Simulation summary

Formula & Symmetry & Functional & Calculated excess of the least direct gap over the band gap by G0W0, before the exciton [eV] \\
\hline
cubic perovskite BaSnO$_{3}$ & - & G0W0@r²SCAN & 0.46 \\
Li$_{2}$Mg$_{5}$Ge$_{2}$Te$_{8}$ & P$\bar{3}$m1 & G0W0@r²SCAN & 0.21 \\
KB$_{5}$C & Pnma & G0W0@r²SCAN & 0.00 \\
wolframite-type ZnWO$_{4}$ & - & G0W0@r²SCAN & 0.00 \\